Simulation summary

elementary step BH$_{2}$Cl* + * → BH$_{2}$* + Cl* on Cu(111) | r2SCAN+rVV10//rev-vdW-DF2 (remark: the same calculation in rev-vdW-DF2 missed its lab check) | energy barrier for the surface reaction from the adsorbed initial state: 0.26 eV | energy of the activated complex relative to the reactant in the gas phase: -1.13 eV
*SiHI → *SiH + *I on the Ni/Si-terminated NiSi(111) facet | RPBE//rev-vdW-DF2 | energy barrier for the surface reaction from the adsorbed initial state: 0.46 eV